Simulation summary

We ran PET-OMAD-S (machine-learned potential) on tetragonal PtAu (space group P4/mmm) and found that its alloy formation energy referenced to the Fm-3m phases of platinum and gold is 73.07 meV atom⁻¹.